Task: estimate the DFT-PBEsol result for SrV2O6 (strontium metavanadate) [C2/m] (remark: doubtful).
Answer: hole mass (harmonic mean over directions) 7.161 m_e